{"compound": "InGaZnO4 with an amorphous structure", "system": "In atom (with a share of the trapped electrons; neighbours O at 2.13, 2.13, 2.15 and 2.34 Å; nearest metal In at 2.92 Å; 5.3 Å from the defect) at interstitial H (charge -1; as a hydroxyl; nearest metals Zn at 2.4 Å, Ga at 2.6 Å, In at 2.6 Å, In at 2.9 Å and Zn at 3.2 Å)", "method": "r²SCAN", "remark": "such values missed their lab check, which had only other elements; a learned potential made the glass; it may ionize in a larger cell; metals trap two of the electrons, and in HSE06 such forms are almost never as stable as charge +1; includes a lasting rearrangement of the glass", "¹¹⁵In quadrupolar coupling constant C_Q [MHz]": -134, "quadrupole asymmetry parameter η": 0.44}
{"compound": "amorphous multicomponent oxide with In, Ga and Zn cations in a mole ratio of 1:3:2", "system": "In atom (bonded to 6 O; to 5 O without the defect; 3.83 Å from the defect) at an O vacancy holding one H (charge -1; as H on metal; the missing O was bonded to 3 Ga and 1 Zn; nearest metals Ga at 2.0 Å, Ga at 2.2 Å, Ga at 2.4 Å, Zn at 2.4 Å and Ga at 3.0 Å)", "method": "r²SCAN", "remark": "such values missed their lab check, which had only other elements; a learned potential made the glass; it may ionize in a larger cell; metals trap two of the electrons, and in HSE06 such forms are almost never as stable as charge +1; includes a lasting rearrangement of the glass", "¹¹⁵In quadrupolar coupling constant C_Q [MHz]": 215, "quadrupole asymmetry parameter η": 0.69}
{"compound": "amorphous indium gallium oxide with an atomic In:Ga ratio of 1:2", "system": "In atom (bonded to 6 O at 2.18 to 2.44 Å), quenched, defect-free, sample ID 2", "method": "HSE06 on r2SCAN geometries", "remark": "such values missed their lab check, which had only other elements; a learned potential made the glass", "¹¹⁵In quadrupolar coupling constant C_Q [MHz]": 179}
{"compound": "amorphous multicomponent oxide with In, Ga and Zn cations in a mole ratio of 2:1:3", "system": "In atom (with a share of the trapped electrons; neighbours O at 2.11, 2.13 and 2.17 Å; nearest metal Zn at 2.63 Å; 1.23 Å from the defect) at an O vacancy (charge 0; the missing O was bonded to 1 In and 2 Zn; nearest metals In at 1.2 Å, Zn at 2.3 Å, Zn at 2.4 Å, In at 3.0 Å and Zn at 3.1 Å)", "method": "r²SCAN", "remark": "such values missed their lab check, which had only other elements; a learned potential made the glass; includes a lasting rearrangement of the glass; the sign means little, as η is near 1", "¹¹⁵In quadrupolar coupling constant C_Q [MHz]": -173, "quadrupole asymmetry parameter η": 0.96}
{"compound": "amorphous multicomponent oxide with In, Ga and Zn cations in a mole ratio of 2:1:1", "system": "In atom (bonded to 5 O; 3.71 Å from the defect) at interstitial H (charge +1; as a hydroxyl; nearest metals In at 2.7 Å, In at 2.7 Å, In at 2.8 Å, In at 3.2 Å and Ga at 3.4 Å)", "method": "LAK on r2SCAN geometries", "remark": "such values missed their lab check, which had only other elements; a learned potential made the glass", "¹¹⁵In quadrupolar coupling constant C_Q [MHz]": 167}
{"compound": "amorphous multicomponent oxide with In, Ga and Zn cations in a mole ratio of 3:2:1", "system": "In atom (bonded to 5 O at 2.06 to 2.30 Å), quenched, defect-free, sample ID 1", "method": "HSE06 on r2SCAN geometries", "remark": "such values missed their lab check, which had only other elements; a learned potential made the glass", "¹¹⁵In quadrupolar coupling constant C_Q [MHz]": -162}
{"compound": "amorphous multicomponent oxide with In, Ga and Zn cations in a mole ratio of 3:1:2", "system": "In atom (bonded to 4 O; to 6 O without the defect; 2.50 Å from the defect) at interstitial H (charge +1; as a hydroxyl; nearest metals In at 2.5 Å, Zn at 2.5 Å, Zn at 2.5 Å, Ga at 2.7 Å and Ga at 3.0 Å)", "method": "HSE06 on r2SCAN geometries", "remark": "such values missed their lab check, which had only other elements; a learned potential made the glass", "¹¹⁵In quadrupolar coupling constant C_Q [MHz]": 130}
{"compound": "In2O3 with an amorphous structure", "system": "In atom (bonded to 5 O; 3.18 Å from the defect) at an O vacancy (charge +2; the missing O was bonded to 4 In; nearest metals In at 2.0 Å, In at 2.4 Å, In at 2.5 Å, In at 2.7 Å and In at 3.2 Å)", "method": "LAK on r2SCAN geometries", "remark": "such values missed their lab check, which had only other elements; a learned potential made the glass; includes a lasting rearrangement of the glass", "¹¹⁵In quadrupolar coupling constant C_Q [MHz]": 160}
{"compound": "amorphous indium zinc oxide with an atomic In:Zn ratio of 2:1", "system": "In atom (bonded to 6 O at 2.08 to 2.27 Å), quenched, defect-free, sample ID 1", "method": "HSE06 on r2SCAN geometries", "remark": "such values missed their lab check, which had only other elements; a learned potential made the glass", "¹¹⁵In quadrupolar coupling constant C_Q [MHz]": 118}
{"compound": "amorphous multicomponent oxide with In, Ga and Zn cations in a mole ratio of 4:2:3", "system": "In atom (bonded to 5 O; 2.57 Å from the defect) at an O vacancy holding two H (charge +2; as one H on metal and a hydroxyl; the missing O was bonded to 3 In; nearest metals In at 2.0 Å, In at 2.2 Å, In at 2.2 Å, Ga at 3.0 Å and Zn at 3.1 Å)", "method": "r²SCAN", "remark": "such values missed their lab check, which had only other elements; a learned potential made the glass", "¹¹⁵In quadrupolar coupling constant C_Q [MHz]": -227, "quadrupole asymmetry parameter η": 0.86}
{"compound": "amorphous multicomponent oxide with In, Ga and Zn cations in a mole ratio of 5:1:3", "system": "In atom (bonded to 6 O; 3.95 Å from the defect) at an O vacancy (charge 0; the missing O was bonded to 3 In and 1 Zn; nearest metals Zn at 1.6 Å, In at 2.0 Å, In at 2.2 Å, In at 2.4 Å and In at 3.6 Å)", "method": "r²SCAN", "remark": "such values missed their lab check, which had only other elements; a learned potential made the glass; it may ionize in a larger cell", "¹¹⁵In quadrupolar coupling constant C_Q [MHz]": 200, "quadrupole asymmetry parameter η": 0.77}
{"compound": "amorphous indium gallium oxide with an atomic In:Ga ratio of 3:1", "system": "In atom (bonded to 5 O; 3.52 Å from the defect) at an O vacancy (charge 0; the missing O was bonded to 1 In and 2 Ga; nearest metals Ga at 2.0 Å, In at 2.0 Å, Ga at 2.7 Å, Ga at 3.2 Å and In at 3.5 Å)", "method": "r²SCAN", "remark": "such values missed their lab check, which had only other elements; a learned potential made the glass", "¹¹⁵In quadrupolar coupling constant C_Q [MHz]": -195, "quadrupole asymmetry parameter η": 0.53}